At the HSE06 ΔSCF level, a Hf atom (bonded to 6 O at 1.97 to 2.73 Å; 2.1 Å from the defect's centre; 4.8 Å into the amorphous HfO2 from the interface) at an O vacancy (charge +1; spin moment 1 μB; 5.5 Å into the amorphous HfO2 from the interface) in a stack of all-amorphous HfO2-on-SiO2 stack (remark: atoms' shifts narrowly missed their lab check; one small model of the interface; the mean of any spin-split line; the frozen core made Hf's shifts 21% too large in test molecules) shows a core-level Hf 4f binding-energy shift (relative to the same atom without the defect) of -0.24 eV.

According to r2SCAN ΔSCF on HSE06 geometries, a Hf atom (bonded to 6 O at 1.98 to 2.65 Å and 1 Al at 2.90 Å; 1.8 Å from the defect's centre; 0.3 Å into the amorphous HfO2 from the interface) at an O vacancy (charge 0; 0.5 Å into the amorphous Al2O3 from the interface) in a stack of all-amorphous HfO2-on-Al2O3 stack (remark: atoms' shifts narrowly missed their lab check; one small model of the interface; the frozen core made Hf's shifts 21% too large in test molecules) has a core-level Hf 4f binding-energy shift (relative to the mean line inside the amorphous HfO2 without the defect) of 0.00 eV.